First-principles data

Calculations on the reaction O-Sb(NMe2)2* + H2O + H2O → O-Sb(NMe2)(OH)* + HNMe2 + H2O (co-reactant's ligand exchange; following O-H* + Sb(NMe2)3 → O-Sb(NMe2)2* + HNMe2; the grafted Sb is bonded to one O of the surface) on alpha-cristobalite SiO2 (101) surface, single silanol coverage 4.9 /nm² (1.63 nm² surface cell) with HSE06-D3(BJ)//r²SCAN+rVV10 (remark: not checked against measurements) yield a co-adsorption energy of both molecules before reaction, negative if bound of -1.15 eV, an E_rxn (separated products vs. separated reactants) of -0.13 eV, an energy change from the separated reactants to the separated products, at the energetically preferred site found of -0.31 eV, a reaction energy ΔE, separated reactants → adsorbed products (before desorption) of -0.98 eV and a total desorption energy for the two gaseous byproducts of 0.85 eV.
With r²SCAN+rVV10, we obtain for the etch step (*Ge)2(*GeH)Ge(SH) + HF(g) + HF(g) → (*Ge)2GeF(SH) + *GeH2 + HF(g) (HF breaking the Ge-Ge dimer bond, with a second HF as the proton's relay) on (2×1)-reconstructed Ge(100) with SH/H-capped dimers (one of each per dimer), every SH on the same side of the row (at the site Ge, initially S at 2.26 Å and Ge at 2.45, 2.46, 2.50 Å, surface cell of 1.28 nm²) (remark: not checked against measurements) a co-adsorption energy of both molecules before reaction (negative if bound) of -1.04 eV, a reaction energy at infinite separation of both reactants and products of -0.38 eV, a reaction energy before product desorption, relative to the separated reactants of -0.91 eV and a product desorption energy of 0.53 eV.
Calculations on the etch step (*N)2(*NH)Si(OCH3) + HF(g) + H2O(g) → (*N)2(*NH)SiF + CH3OH(g) + H2O(g) (HF replacing OCH3, with H2O as the proton's relay) on NH2/NH-terminated β-Si3N4(0001) (6.0 NH2/nm², 6.0 NH/nm²) (1.50 nm² surface cell) with HSE06-D3(BJ)//r²SCAN+rVV10 with a CCSD(T) cluster correction (remark: not checked against measurements; a proton is already shared or passed in the adsorbed state) yield a co-adsorption energy of the two reactant molecules (negative if bound) of -1.15 eV.